Calculated properties

Q: What does ωB97M-V/C-PCM//B3LYP-D4 give for HCl attack on a GaCl2(H2O)-NH2 cluster representing GaN with Ga–N bond rupture in aqueous medium (3 further explicit waters, etchant at 1 mol/L, its parts already together, a path on which the metal first binds the new group) (remark: this method missed its lab check; the metal has fewer neighbors than in many solids, so may react far more easily than its film; the metal may hold too few waters; ωB97M-V's barriers on metals are below measured ones)?
A: The Gibbs energy barrier at 25 °C (largest rise from the reactants or any minimum reached first) is 50.3 kJ/mol and the log10 of the Eyring rate per bond in s⁻¹ (25 °C, 1 mol/L of preassociated etchant) is 4.0.

Task: estimate the ωB97M-V/SMD//B3LYP-D4 result for the aqueous cleavage of the Si-Ge bond of Si(OSiH3)2(GeH3)-GeH3 (a cluster model of SiGe under its native oxide) by water (3 further explicit waters, in pure water, direct path with no adduct) (remark: this method missed its lab check; ωB97M-V's barriers for Ge and SiGe are far above those from measured etch rates).
Answer: Gibbs energy barrier at 25 °C (largest rise from the reactants or any minimum reached first) 71.8 kJ/mol and log10 of the Eyring rate per bond in s⁻¹ (25 °C, in pure water) 0.2